B3LYP-D4/C-PCM predicts that the first transition state in the aqueous cleavage of the Ti-N bond of TiF3-NHTi(OH)3 (a cluster model of the oxidised surface of a nitride of Ti) by F⁻ (3 further explicit waters, etchant at 1 mol/L, a path on which the metal first binds the new group; at this point: Ti-F forms) has an interatomic distance r(Ti-N) for the bond to the departing group of 2.182 angstrom, a magnitude of the imaginary vibrational frequency of 101 cm⁻¹, a d(Ti–F) of the forming bond of 2.907 angstrom and an angle between the forming bond and the leaving-group bond of 93 °.